{"compound": "HfTaAl2", "space_group": "No. 156", "method": "PBE", "average volume per atom [Å^3/atom]": 18.5}